| compound | symmetry | system | method | remark | E_f [eV/atom] |
|---|---|---|---|---|---|
| LaScZr2P4 | P21/m | 2 + 2 superlattice | HSE | doubtful: it includes the strain energy of another functional's geometry | -1.58 |
| In₃GaTeSeS₂ | Pm | SL with (m, n) = (1, 1) | r²SCAN | doubtful: it includes the strain energy of another functional's geometry | -0.57 |
| NbNi₂ | Fd3̄m | - | DFT-LDA | doubtful: it includes the strain energy of another functional's geometry | -0.20 |
| Zn2Cd2SeTe3 | R3m | 4 + 4 superlattice | DFT-LDA | doubtful: it includes the strain energy of another functional's geometry | -0.27 |
| PtZnO₂ | R3̄m | - | DFT-LDA | doubtful: it includes the strain energy of another functional's geometry | -1.19 |
| Sr₂Au₃Al₄As | P4̄m2 | - | optB88-vdW | doubtful: it includes the strain energy of another functional's geometry | -0.71 |
| SnPbMg₂Se₂Te₂ | P3m1 | SL with (m, n) = (2, 2) | GGA-PBEsol | - | -0.62 |
| Zn₂SiGeP₄ | Pc | SL with (m, n) = (2, 2) | MACE-MPA-0 (machine-learned potential) | - | -0.20 |